| Compound | Symmetry | Case | Functional | Remark | Result |
|---|---|---|---|---|---|
| (101)-oriented alpha-cristobalite SiO2 with 4.9 Q3 Si-OH surface sites per nm² | - | band of the bend of OH bonded to Si (mixed with the Si-O stretch of OH bonded to Si; motion of the slab's own bonds; the 3rd highest in wavenumber of 3 such; one mode per cell) at the reacting site after the step Ta-O-H* + HfCl4 → Ta-O-HfCl3* + HCl (earlier: TaCl5 binds at O-H and loses Cl as HCl, then H2O replaces the grafted group's Cl with OH, releasing HCl (four times)), 1.6 nm² supercell | DFT-PBEsol | not checked against measurements; the product may have lower forms; rough, from few k-points | integrated IR absorption intensity per cell, summed over both in-plane polarisations 17 km/mol |
| 4H-SiC | No. 186 | Si_C-B_C complex, polytype: 4H, charge: 0, electron spin: 1/2, sites: quasi-cubic C + quasi-cubic C, symmetry: ~C1 | DD-PBE0 on HSE06 geometries | - | total net spin on boron atoms 0.22 electrons; total net spin on carbon atoms 0.28 electrons; total net spin on silicon atoms 0.50 electrons |
| Si36O75H6 model of amorphous SiO2 with a 1:6 OH-to-Si ratio | - | one NH3 molecule, at one cell's bottleneck, in a ring of 11 Si and 11 O atoms, centred 2.21 Å from the nearest atom of the undisturbed glass, closest contact H to O 2.02 Å, at the transition state | r2SCAN+rVV10 | the glass is a bond-switching model; a lower path may be missing | 7th highest harmonic normal-mode frequency of the gas species with the glass network fixed 470 1/cm; 8th highest harmonic normal-mode frequency of the gas species with the glass network fixed 460 1/cm; 9th highest harmonic normal-mode frequency of the gas species with the glass network fixed 320 1/cm; 10th highest harmonic normal-mode frequency of the gas species with the glass network fixed 260 1/cm; 11th highest harmonic normal-mode frequency of the gas species with the glass network fixed 200 1/cm |
| reaction Al(iPr-amd)Cl* → AlCl* + iPr-amd* on Al-terminated Ni2Al3(10-11) | - | iPr-amd: N,N'-diisopropylacetamidinate | rev-vdW-DF2 | this method missed its lab check | activation energy (E_a) relative to the adsorbed reactant state 1.16 eV |
| ZrSSe/ZrSe2 heterobilayer (top/bottom) in AbC/AcB stacking, upper layer Se-Zr-S bottom to top | - | registry given bottom first, anions in caps, strained to a shared lattice constant a | r2SCAN+rVV10 | not checked against measurements | computed E_g 0.69 eV |
| hydroxylated α-Al2O3(0001) surface with 15.3 bridging OH groups per nm² | - | band of the Ru-C stretch of C bonded to O and Ru (one mode per cell) at the reacting site after the step Ru(dmbd)(CO)3 → Ru(dmbd)(CO)2* + CO (dmbd = 2,3-dimethylbutadiene), 1.4 nm² supercell | rev-vdW-DF2 | such values missed their lab check in r2SCAN+rVV10; the product may have lower forms; less sure, as it couples to atoms that were held | harmonic vibrational frequency 487 1/cm |
| O(2×1)/W(110) with threefold-hollow adsorption at θ_O = 0.5 | - | surface W atom (bonded to 2 O and 10 W, and to Zn of the adsorbate; 1.2 Å below the adsorbate-free surface's top heavy atom) beside the adsorbed product of the step ZnEt2 → ZnEt* + Et*, surface coverage 0.88 nm⁻² | PBEsol ΔSCF on r2SCAN+rVV10 geometries | its lab check passed, but had no case like this; the product may have lower forms | W 4f7/2 core-level binding energy relative to E_F (calibrated against one experimental peak) 31.67 eV; W 4f7/2 chemical shift referenced to the substrate's own W 4f7/2 line 0.28 eV |
| a (101) superlattice of rutile TiO2 and SnO2 | - | 3 and 1 cation planes in turn, stress-free, space group P21/c, the ideal rutile cell's axes | DFT (LDA) | not checked against measurements; the rutile cell can't hold a distortion that may lower it | cell length a 4.591 angstrom; lattice constant b 4.605 angstrom; c-axis length 2.999 angstrom; volume per formula unit 31.71 Å³ |
| one Ni adatom at the triangular-microfaceted B step of the Au(111) surface | - | - | DFT-PBEsol | the same calculation in r2SCAN+rVV10 missed its lab check on barriers; the adatom is metastable, as it's lower once it enters or rearranges the surface | diffusion barrier for hops on the terrace above the step 0.127 eV; activation energy for adatom hopping along the foot of the step 0.392 eV; hopping barrier for interlayer transport down the step, measured from the upper-edge site 0.628 eV; ESB for a descending hop (descent transition state relative to terrace transition state) 0.383 eV; activation energy for step descent via the exchange mechanism, starting at the upper edge 0.221 eV; Schwoebel barrier for exchange at the step edge (descent saddle less terrace saddle) -0.024 eV |
| α-GaN | - | Sn_Ga-Ca_Ga complex, charge +1, spin 1/2, about C1 symmetry, nucleus: Ga with 4 N at 1.93 to 1.95 Å, 4.65 Å from the atom with the most spin | PBEsol on HSE06 geometries | - | Voronoi spin population of the atom 0.003 electrons |
| the reaction Si2Cl6* → 2 SiCl3* on Si-terminated IrSi(011) (axes b < a < c) precovered with 3.8 PF3 per nm² | - | 1.57 nm² cell | optB88-vdW//rev-vdW-DF2 | the same calculation in rev-vdW-DF2 missed its lab check on clean surfaces' barriers; only an estimate, as no saddle converged; the clean surface's value is doubtful; it binds differently on the clean surface | change in transition-state energy from the clean surface, with both energies relative to the gas 1.36 eV |
| amorphous oxide of Ga and Zn in the atomic ratio 5:1 | - | Ga atom (with a share of the trapped electrons; neighbours O at 1.85, 1.90, 1.98 and 2.34 Å; nearest metal Ga at 2.39 Å; 4.15 Å from the defect) at interstitial H (charge -1; as a hydroxyl; nearest metals Ga at 2.4 Å, Zn at 2.5 Å, Zn at 2.5 Å, Ga at 2.6 Å and Ga at 2.7 Å) | LAK on r2SCAN geometries | such values missed their lab check; a learned potential made the glass; metals trap two of the electrons; includes a lasting rearrangement of the glass | ⁷¹Ga quadrupolar coupling constant C_Q -26.1 MHz; quadrupolar asymmetry parameter η_Q 0.29 |
| thermal atomic layer deposition of Mo on Mo(110) from MoO2F2 and (CH3)3CNH2, with MoO2F2 dosed first | - | doses: 10 Pa for 2 s then 100 Pa for 10 s, with 5 s purges | a mean-field microkinetic model on optB88-vdW//rev-vdW-DF2 (worse than guessing on published processes) | this model missed its lab check; saturation is unsure, as dense layers rebuild the surface; no growth of Mo, with solid MoO2 favoured; that may be false, as this functional puts deposition too far uphill | net per-cycle Mo growth at 200 °C 0.00 atoms/nm² |
| XeF2 on C-type (bixbyite) Y2O3(111) after fluorination to 3.1 bridging F per square nanometre | - | coverage 0.52 per nm², reacted: split into Xe (on Y) and 2 × F (on Y), 2 Xe-F bonds opened | rev-vdW-DF2//r2SCAN+rVV10 | not checked against measurements; other products may be lower | ΔE_ads, reactive, from the gas phase (exothermic < 0) -3.04 eV |
| isolated Co adatom on Cu(111) covered with 0.25 ML of O | - | - | transition-state theory on RPBE with r2SCAN+rVV10's prefactor | not checked against measurements; the search for paths was incomplete; the adatom is metastable, as it's lower once it enters or rearranges the surface; the added element's arrangement is assumed | per-path rate constant for hopping in the lowest-barrier direction at 25 °C 450 s⁻¹; per-path rate constant for hopping in the lowest-barrier direction at 100 °C 47000 s⁻¹; per-path rate constant for hopping in the lowest-barrier direction at 250 °C 9.4e+06 s⁻¹; per-path rate constant for hopping in the lowest-barrier direction at 400 °C 1.8e+08 s⁻¹ |
| amorphous mixed oxide of indium, gallium and zinc in the atomic proportions 1:3:2 | - | In atom (bonded to 6 O; 3.98 Å from the defect) at an O vacancy with one H 3.6 Å away (charge -1; as H on metal; the missing O was bonded to 1 Ga and 3 Zn; the metals nearest to the vacant site are Zn at 1.2 Å, Ga at 1.6 Å, Zn at 2.4 Å, Ga at 3.0 Å and Ga at 3.5 Å) | DFT-r2SCAN | such values missed their lab check, which had only other elements; a learned potential made the glass; metals trap two of the electrons, and in HSE06 such forms are almost never as stable as charge +1 | C_Q (e²qQ/h) of ¹¹⁵In -343 MHz; quadrupolar asymmetry parameter η_Q 0.49 |
| glassy InGaZnO4 | - | In atom (bonded to 5 O; to 6 O without the defect; 3.93 Å from the defect) at an O vacancy with one H 2.2 Å away (charge -1; as H on metal; the missing O was bonded to 1 In, 1 Ga and 1 Zn; the metals nearest to the vacant site are In at 1.6 Å, Ga at 1.7 Å, Zn at 2.5 Å, Zn at 2.7 Å and Ga at 3.7 Å) | DFT-r2SCAN | such values missed their lab check, which had only other elements; a learned potential made the glass; metals trap two of the electrons, and in HSE06 such forms are almost never as stable as charge +1 | C_Q (e²qQ/h) of ¹¹⁵In 159 MHz; quadrupolar asymmetry parameter η_Q 0.55 |
| the reaction Ir(EtCp)(cod)* → Ir(cyclo[C(CHCH3)CHCHCHCH])(cod)* + H* on Ir(211) precovered with 1.1 (EtCp) per nm² | - | 1.82 nm² cell, cod: 1,5-cyclooctadiene | harmonic transition-state theory on RPBE//rev-vdW-DF2 | the layer rearranges into a higher form than its reference, and a lower one may exist; the search may have missed a lower arrangement of the layer; any barrier to entering the layer is left out; may be too fast, as any rise to the separated fragments isn't counted | log10 of the reactive uptake coefficient at 300 °C, excluding site blocking by the layer -16.4 |
| near-interface Ga_Hf in an a-HfO2/a-InGa3Zn2O8 stack | - | site in the amorphous HfO2 film, 1.7 Å off interface 1, CN = 5 (O) | DFT-HSE06 | one site in one model | net magnetic moment (spin only) in charge state -1 0.00 μ_B; minimum bond length at the Ga atom (Ga–O bond), charge state -1 1.887 angstrom; IAO partial charge on Ga (charge state -1) 1.08 e |
| amorphous oxide of Ga and Zn in the atomic ratio 1:1 | - | H atom (neighbours Ga at 1.55 Å (which has 3 O); nearest O at 2.71 and 2.83 Å) at an O vacancy holding one H (charge +1; as H on metal; the missing O was bonded to 3 Ga; nearest metals Ga at 1.9 Å, Ga at 2.4 Å, Ga at 2.8 Å, Zn at 2.9 Å and Zn at 3.4 Å) | LAK on r2SCAN geometries | such values missed their lab check, which had only other elements; a learned potential made the glass | C_Q(²H) 0.081 MHz; quadrupolar asymmetry parameter η_Q 0.02 |
| HF* to F* + H* step over Si-terminated tetragonal WSi2(112) pre-covered by F at 12.1 per nm² | - | 1.24 nm² surface supercell | optB88-vdW//rev-vdW-DF2 | not checked against measurements; the surface itself rearranges; an adsorbed state may be short-lived; the layer has a lower arrangement that the search missed; the search may have missed a lower arrangement of the layer; may include a further rebuilding of the surface | reaction energy with each species adsorbed separately -1.04 eV |
| amorphous In-Ga-Zn oxide (In:Ga:Zn = 2:3:1) | - | Ga atom (neighbours O at 1.87, 1.92, 2.02 and 2.12 Å; H at 1.63 Å; nearest metal In at 3.02 Å; 1.63 Å from the defect) at an O vacancy holding one H (charge +1; as H on metal; the missing O was bonded to 1 In and 2 Ga; nearest metals Ga at 1.6 Å, In at 2.5 Å, Ga at 2.8 Å, Ga at 2.8 Å and In at 3.2 Å) | HSE06 ΔSCF on r2SCAN geometries | not checked against measurements; a learned potential made the glass; includes a lasting rearrangement of the glass; without the cell's charged background, about 0.2 eV higher per unit of positive charge | Ga 2p binding energy relative to the average for gallium in the defect-free film 0.09 eV |
| aqueous oxidation of the Si-H bond of SiH(CH3)2-H (a cluster model of hydrogen-rich SiC or SiCO) by H2O2 | - | microsolvated by 3 additional H2O, etchant at 1 M, multistep oxidative route, not the lowest identified | PBE0-D3(BJ)/SMD//B3LYP-D4 | this method missed its lab check | Gibbs free energy barrier at 25 °C (largest rise from the reactants or any preceding minimum) 150.3 kJ mol⁻¹ |
| amorphous mixed oxide of indium, gallium and zinc in the atomic proportions 1:2:1 | - | O atom (bonded to 1 In and 2 Ga; 3.65 Å from the defect) at an O vacancy (charge 0; the missing O was bonded to 1 In and 2 Ga; nearest metals Ga at 1.4 Å, Ga at 1.5 Å, In at 3.3 Å, In at 3.4 Å and Ga at 3.5 Å) | LAK on r2SCAN geometries | such values missed their lab check; a learned potential made the glass; includes a lasting rearrangement of the glass; the sign means little, as η is near 1 | ¹⁷O quadrupole coupling constant (C_Q) -5.04 MHz |